DFT results

Compound; System; Functional; Remark; Initial-state In 1s core-level shift (CLS) from the mean In binding energy in the defect-free film [eV]; In 1s binding energy shift without final-state effects, relative to the same atom in the absence of the defect [eV]
InGaZnO4 quenched into the amorphous state at 3 K ps⁻¹; "In atom (bonded to 5 O; 3.83 Å from the defect) at interstitial H (charge -1; as H on metal; nearest metals In at 1.7 Å, Zn at 2.5 Å, Ga at 2.7 Å, Ga at 2.7 Å and Ga at 3.6 Å)"; r2SCAN; "not checked against measurements; a learned potential made the glass; usually not the lowest form at this charge; includes a lasting rearrangement of the glass; without the cell's charged background, about 0.2 eV higher per unit of positive charge; with the core hole its sign may differ"; 0.36; -0.10